DFT results

| compound | space group | case | method | remark | result |
|---|---|---|---|---|---|
| rhombohedral MgRh$_{2}$SnO$_{6}$ | R3, No. 146 | at 600 K | r²SCAN | - | κ$_{L}$ 11 W/mK; monoisotopic lattice thermal conductivity 11 W/mK; lattice thermal conductivity of a polycrystal with 100 nm grains 6.4 W/mK; thermal diffusivity of the lattice 3.1 mm²/s; C$_{V}$ 3.49 MJ/(m³ K); heat-capacity-weighted mean anharmonic linewidth relative to frequency (%) 1.6 |
| monoclinic SrSi$_{7}$N$_{10}$ | Pc, No. 7 | at 300 K | r²SCAN | - | lattice thermal conductivity along the a axis 3.4 W/mK; b-axis lattice thermal conductivity 3.5 W/mK; lattice thermal conductivity κ$_{l}$ in the c direction 4.5 W/mK |
| monoclinic Ca$_{2}$Nb$_{2}$O$_{7}$ | C2/m, No. 12 | at 600 K | r²SCAN | - | lattice thermal conductivity along the a axis 3.1 W/mK; b-axis lattice thermal conductivity 2.2 W/mK; lattice thermal conductivity κ$_{l}$ in the c direction 2.5 W/mK |
| rhombohedral MgPt(BO$_{3}$)$_{2}$ | R$\bar{3}$, No. 148 | at 600 K | r²SCAN | - | κ$_{L}$ 12 W/mK; monoisotopic lattice thermal conductivity 12 W/mK; lattice thermal conductivity of a polycrystal with 100 nm grains 8.0 W/mK; thermal diffusivity of the lattice 3.2 mm²/s; C$_{V}$ 3.75 MJ/(m³ K); heat-capacity-weighted mean anharmonic linewidth relative to frequency (%) 1.3 |
| cubic Mg$_{3}$NiO$_{4}$ | Pm$\bar{3}$m, No. 221 | at 600 K | r2SCAN+U | - | κ$_{L}$ 17 W/mK; monoisotopic lattice thermal conductivity 17 W/mK; lattice thermal conductivity of a polycrystal with 100 nm grains 9.4 W/mK; thermal diffusivity of the lattice 4.1 mm²/s; C$_{V}$ 4.15 MJ/(m³ K); heat-capacity-weighted mean anharmonic linewidth relative to frequency (%) 2.3 |
| monoclinic La$_{2}$SiO$_{5}$ | C2/c, No. 15 | at 300 K | r²SCAN | - | κ$_{L}$ 1.6 W/mK; monoisotopic lattice thermal conductivity 1.6 W/mK; lattice thermal conductivity of a polycrystal with 100 nm grains 1.4 W/mK; thermal diffusivity of the lattice 0.84 mm²/s; C$_{V}$ 1.92 MJ/(m³ K); heat-capacity-weighted mean anharmonic linewidth relative to frequency (%) 3.2 |
| trigonal CaMn$_{8}$S$_{16}$ | P$\bar{3}$m1, No. 164 | at 600 K | r2SCAN+rVV10 | metallic, and in good metals electrons carry most of the heat; the lattice part leaves out scattering by electrons, so may be too high | lattice thermal conductivity along the a axis 4.7 W/mK; b-axis lattice thermal conductivity 4.7 W/mK; lattice thermal conductivity κ$_{l}$ in the c direction 0.85 W/mK |
| monoclinic Ba$_{2}$MgSi$_{2}$O$_{7}$ | C2/c, No. 15 | at 600 K | r²SCAN | - | lattice thermal conductivity along the a axis 2.5 W/mK; b-axis lattice thermal conductivity 1.5 W/mK; lattice thermal conductivity κ$_{l}$ in the c direction 2.6 W/mK |
| orthorhombic BaSrGa$_{4}$O$_{8}$ | Imm2, No. 44 | at 600 K | r²SCAN | - | κ$_{L}$ 1.3 W/mK; monoisotopic lattice thermal conductivity 1.3 W/mK; lattice thermal conductivity of a polycrystal with 100 nm grains 1.2 W/mK; thermal diffusivity of the lattice 0.51 mm²/s; C$_{V}$ 2.62 MJ/(m³ K); heat-capacity-weighted mean anharmonic linewidth relative to frequency (%) 6.7 |
| triclinic ZnNi$_{9}$O$_{10}$ | P$\bar{1}$, No. 2 | at 300 K | r2SCAN+U | - | lattice thermal conductivity along the a axis 24 W/mK; b-axis lattice thermal conductivity 22 W/mK; lattice thermal conductivity κ$_{l}$ in the c direction 19 W/mK |
| monoclinic Ba$_{2}$GeSe$_{2}$S$_{2}$ | P2$_{1}$/m, No. 11 | at 300 K | r2SCAN+rVV10 | - | lattice thermal conductivity along the a axis 1.1 W/mK; b-axis lattice thermal conductivity 1.4 W/mK; lattice thermal conductivity κ$_{l}$ in the c direction 1.4 W/mK |
| orthorhombic BaNdGaO$_{4}$ | P2$_{1}$2$_{1}$2$_{1}$, No. 19 | at 300 K | r²SCAN | - | κ$_{L}$ 2.7 W/mK; monoisotopic lattice thermal conductivity 2.7 W/mK; lattice thermal conductivity of a polycrystal with 100 nm grains 2.0 W/mK; thermal diffusivity of the lattice 1.2 mm²/s; C$_{V}$ 2.32 MJ/(m³ K); heat-capacity-weighted mean anharmonic linewidth relative to frequency (%) 2.7 |
| tetragonal Al$_{2}$CO | I$\bar{4}$2d, No. 122 | at 300 K | r²SCAN | - | κ$_{L}$ 41 W/mK; monoisotopic lattice thermal conductivity 41 W/mK; lattice thermal conductivity of a polycrystal with 100 nm grains 26 W/mK; thermal diffusivity of the lattice 17 mm²/s; C$_{V}$ 2.45 MJ/(m³ K); heat-capacity-weighted mean anharmonic linewidth relative to frequency (%) 0.63 |
| α-MnO(OH) | - | at 300 K | r2SCAN+U | - | lattice thermal conductivity along the a axis 7.8 W/mK; b-axis lattice thermal conductivity 49 W/mK; lattice thermal conductivity κ$_{l}$ in the c direction 12 W/mK |
| trigonal NiTa$_{2}$O$_{6}$ | P321, No. 150 | at 300 K | r2SCAN+U | - | lattice thermal conductivity along the a axis 6.6 W/mK; b-axis lattice thermal conductivity 6.6 W/mK; lattice thermal conductivity κ$_{l}$ in the c direction 9.6 W/mK |
| monoclinic ZnZrNb$_{2}$O$_{8}$ | P2, No. 3 | at 600 K | r²SCAN | - | κ$_{L}$ 2.1 W/mK; monoisotopic lattice thermal conductivity 2.1 W/mK; lattice thermal conductivity of a polycrystal with 100 nm grains 2.0 W/mK; thermal diffusivity of the lattice 0.64 mm²/s; C$_{V}$ 3.29 MJ/(m³ K); heat-capacity-weighted mean anharmonic linewidth relative to frequency (%) 7.0 |
| monoclinic ZrCl$_{4}$ | P2/c, No. 13 | at 300 K | r2SCAN+rVV10 | - | lattice thermal conductivity along the a axis 0.50 W/mK; b-axis lattice thermal conductivity 0.51 W/mK; lattice thermal conductivity κ$_{l}$ in the c direction 1.0 W/mK |
| rhombohedral Cu$_{2}$O$_{3}$ | R$\bar{3}$c, No. 167 | at 600 K | r²SCAN | - | lattice thermal conductivity along the a axis 12 W/mK; b-axis lattice thermal conductivity 12 W/mK; lattice thermal conductivity κ$_{l}$ in the c direction 13 W/mK |
| Cd2GeP4 | Pnma | at 300 K | r²SCAN | - | κ$_{L}$ 4.7 W/mK; monoisotopic lattice thermal conductivity 4.8 W/mK; lattice thermal conductivity of a polycrystal with 100 nm grains 2.4 W/mK; thermal diffusivity of the lattice 2.8 mm²/s; C$_{V}$ 1.68 MJ/(m³ K); heat-capacity-weighted mean anharmonic linewidth relative to frequency (%) 1.2 |
| orthorhombic CuRhSiS$_{4}$ | Imma, No. 74 | at 300 K | r²SCAN | - | κ$_{L}$ 14 W/mK; monoisotopic lattice thermal conductivity 14 W/mK; lattice thermal conductivity of a polycrystal with 100 nm grains 6.4 W/mK; thermal diffusivity of the lattice 6.6 mm²/s; C$_{V}$ 2.15 MJ/(m³ K); heat-capacity-weighted mean anharmonic linewidth relative to frequency (%) 1.0 |
| Ce3ZnAlS7 | P63 | absolute temperature 300 K | r²SCAN | - | κ$_{L}$ 1.6 W/mK; monoisotopic lattice thermal conductivity 1.6 W/mK; lattice thermal conductivity of a polycrystal with 100 nm grains 1.2 W/mK; thermal diffusivity of the lattice 0.99 mm²/s; C$_{V}$ 1.65 MJ/(m³ K); heat-capacity-weighted mean anharmonic linewidth relative to frequency (%) 1.9 |
| Al2O3 | Pbca | at 600 K | r²SCAN | - | lattice thermal conductivity along the a axis 10 W/mK; b-axis lattice thermal conductivity 8.8 W/mK; lattice thermal conductivity κ$_{l}$ in the c direction 8.8 W/mK |
| rhombohedral CdAlBiTe | R3m, No. 160 | at 600 K | r2SCAN+rVV10 | - | κ$_{L}$ 2.5 W/mK; monoisotopic lattice thermal conductivity 2.5 W/mK; lattice thermal conductivity of a polycrystal with 100 nm grains 1.6 W/mK; thermal diffusivity of the lattice 2.0 mm²/s; C$_{V}$ 1.24 MJ/(m³ K); heat-capacity-weighted mean anharmonic linewidth relative to frequency (%) 3.1 |
| rhombohedral MgHfO$_{3}$ | R3c, No. 161 | at 300 K | r²SCAN | - | lattice thermal conductivity along the a axis 11 W/mK; b-axis lattice thermal conductivity 11 W/mK; lattice thermal conductivity κ$_{l}$ in the c direction 14 W/mK |